DFT results

| crystal | symmetry | theory | result |
|---|---|---|---|
| Al3 Ge1 W2 | #1 | r2SCAN | electrons per atom (filled shells, Ge 4p) 2.8; band centre from the Fermi level (filled shells, Ge 4p) -4.20 eV |
| Ir2 La3 Rh1 Sn3 | #189 | r2SCAN | electrons per atom (filled shells, La 5d) 2.2; band centre from the Fermi level (filled shells, La 5d) -2.54 eV; electrons per atom (filled shells, La 4f) 0.2; band centre from the Fermi level (filled shells, La 4f) -1.70 eV; electrons per atom (filled shells, Rh 4d) 8.4; band centre from the Fermi level (filled shells, Rh 4d) -2.34 eV |